Task: estimate the PET-MAD-S 1.6 (machine-learned potential) result for VWGe₄ (C2/m, #12) (-2.4% biaxial strain in the (100) plane, other dimensions held).
Answer: total energy per atom referenced to zero strain 20.78 meV per atom and mean in-plane stress σ∥ (positive = tensile) -10.02 GPa

Task: estimate the PET-OMat-S (machine-learned potential) result for Sr₃RuO₆ (C2/m, #12) (-1.5% uniaxial strain along [100], other dimensions held).
Answer: total energy per atom referenced to zero strain 1.881 meV per atom and stress along the uniaxial loading direction (positive for tension) -2.711 GPa

Q: What does PET-MAD-S 1.6 (machine-learned potential) give for Ni₃AgCuGa₃ (Pmm2, #25) (+1.5% biaxial strain in the (100) plane, other dimensions held)?
A: The total energy per atom referenced to zero strain is 4.992 meV per atom and the mean in-plane stress σ∥ (positive = tensile) is 3.940 GPa.

Task: estimate the PET-OMAD-S (machine-learned potential) result for Sr₂Zn₃Al₅ (P-4m2, #115) (-3% biaxial strain in the (110) plane).
Answer: total energy per atom referenced to zero strain 12.92 meV per atom and mean in-plane stress σ∥ (positive = tensile) -3.383 GPa

Task: estimate the PET-OMAD-S (machine-learned potential) result for Nb₇Ni₆ μ phase (+1% uniaxial strain along [1-100]).
Answer: total energy per atom referenced to zero strain 0.772 meV per atom and stress along the uniaxial loading direction (positive for tension) 1.783 GPa

Q: What does PBEsol give for hexagonal lanthanum oxide (+1% uniaxial strain along [11-20])?
A: The total energy per atom referenced to zero strain is 0.434 meV per atom and the stress along the uniaxial loading direction (positive for tension) is 0.929 GPa.

Q: What does PET-OMat-S (machine-learned potential) give for LaYFe₂CGe₂ (Cm, #8) (+1% uniaxial strain along [100])?
A: The total energy per atom referenced to zero strain is 1.026 meV per atom and the stress along the uniaxial loading direction (positive for tension) is 1.901 GPa.

Task: estimate the PBEsol result for Ga₆PAs₅ (Cm, #8) (-2% biaxial strain in the (010) plane).
Answer: total energy per atom referenced to zero strain 9.239 meV per atom and mean in-plane stress σ∥ (positive = tensile) -3.267 GPa

Q: What does PBEsol give for Mg₂ZnHgSe₄ (Cm, #8) (-1% uniaxial strain along [100])?
A: The total energy per atom referenced to zero strain is 0.507 meV per atom and the stress along the uniaxial loading direction (positive for tension) is -0.597 GPa.

Q: What does PET-MAD-S 1.6+D3(BJ) (machine-learned potential) give for SnO (tin monoxide) (Pmn2₁, #31) (+6.75% shear strain between [100] and [001])?
A: The total energy per atom referenced to zero strain is 7.732 meV per atom and the stress in shear is 1.888 GPa.

Task: estimate the LDA result for SnGe₃Se₃Te (Pm, #6) (+1.12% shear strain between [010] and [100]).
Answer: total energy per atom referenced to zero strain 0.396 meV per atom and stress in shear 0.476 GPa

Q: What does PET-MAD-S 1.6 (machine-learned potential) give for Hf2ZrCo (Cmc21) (-1.6% uniaxial strain along [100])?
A: The total energy per atom referenced to zero strain is 2.131 meV per atom and the stress along the uniaxial loading direction (positive for tension) is -2.215 GPa.

Task: estimate the r²SCAN result for RuNi₅ (Amm2, #38) (+3.6% biaxial strain in the (010) plane) (remark: doubtful).
Answer: total energy per atom referenced to zero strain 33.59 meV per atom and mean in-plane stress σ∥ (positive = tensile) 13.04 GPa

Task: estimate the MACE-MPA-0 (machine-learned potential) result for Co2Pd2Ni3 (Cm) (+4.5% shear strain between [010] and [100]).
Answer: total energy per atom referenced to zero strain 9.281 meV per atom and stress in shear 5.321 GPa

Task: estimate the r²SCAN result for Rb2AgLaCl6 (Fm-3m) (-1.5% biaxial strain in the (110) plane).
Answer: total energy per atom referenced to zero strain 1.630 meV per atom and mean in-plane stress σ∥ (positive = tensile) -0.501 GPa

Task: estimate the r2SCAN+D3(BJ) result for NaTaI₆ (C2/m, #12) (-1% biaxial strain in the (010) plane).
Answer: total energy per atom referenced to zero strain 0.868 meV per atom and mean in-plane stress σ∥ (positive = tensile) -0.353 GPa